Calculated properties

DFT-r2SCAN gives Mg on Si's site next to Mg on Si's site in 4H-SiC in P63mc (4H polytype, charge -1, C1 but nearly Cs symmetry, local vibrational mode: the 3rd highest of 3, mostly of atoms other than the defect's Mg, in a phonon gap) (remark: its lab check passed, but had no case like this; the ground state's spin is unsure; a nearby empty level may soften the modes too much) a ²⁴Mg → ²⁶Mg isotope shift of the harmonic frequency (defect Mg atom substituted) of -0.8 cm^-1.